Computed values

- 2,2,6,6-tetramethyl-3,5-heptanedione (enol) adsorbed on amorphous SiO2 with 2.1 OSiMe3 and 2.1 OH per nm², coverage 0.69 per nm², reacted: C12H23O2 (with CH3 from the surface, on Si): rev-vdW-DF2//r2SCAN+rVV10 (remark: not checked against measurements; one small patch, and a learned potential made the glass; the surface is metastable, as it has a lower form; other products may be lower) reactive adsorption energy from the gas (negative if exothermic) -0.96 eV
- MeCHO adsorbed on Si(100)-(2×1), with one H on each dimer atom, coverage 0.85 per nm², reacted: C2H5O (with H from the surface, on Si): ωB97M-V//r2SCAN+rVV10 (remark: not checked against measurements; other products may be lower) reactive adsorption energy from the gas (negative if exothermic) -1.84 eV
- CF₂ on the bare (010) surface of orthorhombic NiSi (Pnma, b the shortest lattice parameter), coverage 0.89 per nm², reacted: split into CF (on Ni and Si) and F (on Si), 1 C-F bond opened: rev-vdW-DF2 (remark: not checked against measurements; the thin slab distorts; the surface is metastable, as it has a lower form; other products may be lower) reactive adsorption energy from the gas (negative if exothermic) -4.16 eV
- TMA/Ta(110) (clean surface), coverage 0.81 per nm², reacted: split into AlC2H5 (on Ta), H (on Ta) and CH3 (on Ta), 1 Al-C and 1 C-H bonds opened: vdW-DF2 (remark: the same calculation in r2SCAN+rVV10 missed its lab check; counts from the monomer, though the vapour can be largely dimers; other products may be lower) reactive adsorption energy from the gas (negative if exothermic) -1.87 eV
- HBr/wurtzite ZnO(101̄0) adsorption system, fluorinated surface with 11.9 fluorine atoms/nm², coverage 0.75 per nm², reacted: split into Br (on Zn) and H (on O), 1 Br-H bond opened: rev-vdW-DF2//r2SCAN+rVV10 (remark: not checked against measurements; the surface is metastable, as it has a lower form; other products may be lower) reactive adsorption energy from the gas (negative if exothermic) -1.06 eV
- trimethylgallium adsorbed on an adsorbate-free Pt(111) surface, coverage 0.94 per nm², reacted: split into GaCH3 (on Pt) and 2 × CH3 (on Pt), 2 Ga-C bonds opened: r2SCAN+rVV10 (remark: this method missed its lab check) reactive adsorption energy from the gas (negative if exothermic) -3.84 eV
- Al(CH3)3 adsorbed on Ge(100)-(2×1) with each dimer atom bonded to a single Cl, coverage 0.78 per nm², reacted: split into AlC2H6Cl (with Cl from the surface, on Cl) and CH3 (on Ge), 1 Al-C bond opened: rev-vdW-DF2//r2SCAN+rVV10 (remark: not checked against measurements; counts from the monomer, though the vapour can be largely dimers; other products may be lower) reactive adsorption energy from the gas (negative if exothermic) -1.62 eV
- HF adsorbed on fluorinated monoclinic HfO₂(001) with 7.6 bridging F per nm², coverage 0.95 per nm², reacted: split into F (on Hf) and H (on O), 1 F-H bond opened: HSE06-D3//r2SCAN+rVV10 (remark: not checked against measurements; one of several forms of this termination; the surface is metastable, as it has a lower form) reactive adsorption energy from the gas (negative if exothermic) -1.54 eV
- Ta(NMe2)5 adsorbed on bare β-Ga2O3(010), coverage 0.73 per nm², reacted: split into TaC8H24N4 (on Ga and O) and C2H6N (on Ga), 1 Ta-N bond opened: rev-vdW-DF2//r2SCAN+rVV10 (remark: not checked against measurements; the surface is metastable, as it has a lower form; other products may be lower) reactive adsorption energy from the gas (negative if exothermic) -4.71 eV
- SiMe3Cl adsorbed on bare anatase TiO2(101), coverage 0.86 per nm², reacted: split into SiC3H9 (on O) and Cl (on Ti), 1 Si-Cl bond opened: RPBE-D3//r2SCAN+rVV10 (remark: not checked against measurements; other products may be lower) reactive adsorption energy from the gas (negative if exothermic) -1.17 eV
- HCl on bare tetragonal rutile GeO₂(110), coverage 0.93 per nm², reacted: split into Cl (on Ge) and H (on O), 1 Cl-H bond opened: r2SCAN+rVV10 (remark: not checked against measurements; depends on the slab's thickness) reactive adsorption energy from the gas (negative if exothermic) -1.85 eV
- Si2Cl6 adsorbed on amorphous InGaZnO4 with 6.9 OH per nm², coverage 0.86 per nm², reacted: split into Si2Cl5 (on O) and Cl (on Ga), 1 Si-Cl bond opened: ωB97M-V//r2SCAN+rVV10 (remark: not checked against measurements; one small patch, and a learned potential made the glass; the surface is metastable, as it has a lower form; other products may be lower) reactive adsorption energy from the gas (negative if exothermic) -2.64 eV